Calculated properties

1. unsupported 3-cation-layer (111) slab cleaved from ferroelectric o-HfO$_2$ (Pca21), polar direction c, O → 2 F exchanges at a density of 4 per 45 Å² per surface, face signs follow the as-cut polarization: r2SCAN+rVV10 (remark: not checked against measurements; the film left that phase as it relaxed, and what it became depends on the search) cation layer 1 effective coordination number (layers numbered from the +P face) 6.7, cation layer 2 effective coordination number (layers numbered from the +P face) 6.5, cation layer 3 effective coordination number (layers numbered from the +P face) 6.3
2. unsupported 4-cation-layer slab model of the rutile (P42/mnm) SnO$_2$ (101) surface, pristine surface: r2SCAN+rVV10 (remark: not checked against measurements) layer-resolved ECoN averaged over both slab faces, cation layer 1 from the surface 4.8, layer-resolved ECoN averaged over both slab faces, cation layer 2 from the surface 6.0
3. 8-cation-layer free-standing (100) slab of NaCl-type MgO (Fm-3m), (2×2) surface cell of 35 Å², 2 H$_2$O adsorbed per side: r2SCAN+rVV10 (remark: not checked against measurements) layer-resolved ECoN averaged over both slab faces, cation layer 1 from the surface 5.5, layer-resolved ECoN averaged over both slab faces, cation layer 2 from the surface 6.0, layer-resolved ECoN averaged over both slab faces, cation layer 3 from the surface 6.0, layer-resolved ECoN averaged over both slab faces, cation layer 4 from the surface 6.0
4. unsupported 2-cation-layer (111) slab cleaved from ferroelectric o-Hf$_{0.5}$Zr$_{0.5}$O$_2$ (Pca21), polar c axis, layer-by-layer Hf/Zr ordering, coverage of 4 H$_2$O on each face with 1 H⁺ relocated from the positive to the negative face, both per 45 Å²: r2SCAN+rVV10 (remark: not checked against measurements) cation layer 1 effective coordination number (layers numbered from the +P face) 6.8, cation layer 2 effective coordination number (layers numbered from the +P face) 6.6
5. a free-standing (112) film of 6 cation layers cut from anatase (I41/amd) TiO2, with 1 × (O replaced by 2 F) on each face per 29 Å² cell: r2SCAN+rVV10 (remark: not checked against measurements) layer-resolved ECoN averaged over both slab faces, cation layer 1 from the surface 4.9, layer-resolved ECoN averaged over both slab faces, cation layer 2 from the surface 5.8, layer-resolved ECoN averaged over both slab faces, cation layer 3 from the surface 5.9
6. free-standing (11-20) film of 4 cation layers cut from hexagonal (P-3m1) La2O3, clean slab, indexed to a 3.9 × 3.9 × 6.1 Å bulk cell: r2SCAN+rVV10 (remark: not checked against measurements) layer-resolved ECoN averaged over both slab faces, cation layer 1 from the surface 4.0, layer-resolved ECoN averaged over both slab faces, cation layer 2 from the surface 6.4
7. vacuum-separated ZrO$_2$ (001) slab containing 4 cation layers and constructed from the monoclinic structure (space group P21/c), pristine surface: r2SCAN+rVV10 (remark: not checked against measurements) layer-resolved ECoN averaged over both slab faces, cation layer 1 from the surface 4.8, layer-resolved ECoN averaged over both slab faces, cation layer 2 from the surface 6.0
8. substrate-free ($\bar{2}$01) film of beta-Ga$_2$O$_3$ (C2/m) made up of 6 cationic layers, 2×1 slab supercell, top and bottom each binding 4 HF per 45 Å² cell, (hkl) in the 12.2 × 3.0 × 5.8 Å setting: r2SCAN+rVV10 (remark: not checked against measurements) layer-resolved ECoN averaged over both slab faces, cation layer 1 from the surface 5.6, layer-resolved ECoN averaged over both slab faces, cation layer 2 from the surface 4.9, layer-resolved ECoN averaged over both slab faces, cation layer 3 from the surface 4.9
9. wurtzite ZnO (0001) slab model (space group P63mc, 7 cation layers, no substrate), pristine surface: r2SCAN+rVV10 (remark: not checked against measurements) cation layer 1 effective coordination number (layers numbered from the +P face) 3.0, cation layer 2 effective coordination number (layers numbered from the +P face) 3.8, cation layer 3 effective coordination number (layers numbered from the +P face) 3.9, cation layer 4 effective coordination number (layers numbered from the +P face) 3.9, cation layer 5 effective coordination number (layers numbered from the +P face) 3.9, cation layer 6 effective coordination number (layers numbered from the +P face) 3.9
10. free-standing α-Al$_2$O$_3$(10$\bar{1}$0) thin film (corundum, R$\bar{3}$c, 13 cation layers), clean slab, indexed to a 4.8 × 4.8 × 13.0 Å bulk cell: r2SCAN+rVV10 (remark: not checked against measurements) layer-resolved ECoN averaged over both slab faces, cation layer 1 from the surface 3.8, layer-resolved ECoN averaged over both slab faces, cation layer 2 from the surface 5.0, layer-resolved ECoN averaged over both slab faces, cation layer 3 from the surface 5.5, layer-resolved ECoN averaged over both slab faces, cation layer 4 from the surface 5.7, layer-resolved ECoN averaged over both slab faces, cation layer 5 from the surface 5.8, layer-resolved ECoN averaged over both slab faces, cation layer 6 from the surface 5.8